DFT results

With TASK, we obtain for an O vacancy near the interface of amorphous Al2O3 on bixbyite In2O3(001) (0.1 Å into the amorphous Al2O3 from interface 1) (remark: one site in one model; shallow levels aren't counted; a nearby site is lower; a lower state of another sort isn't counted; includes a wider rearrangement of the stack; a lower structure may be missing) a lowest-energy charge state when the Fermi level lies at the valence band edge of bixbyite In2O3 of 2 e and an equilibrium charge state (EF at the CBM of bixbyite-type In2O3) of 0.00 e.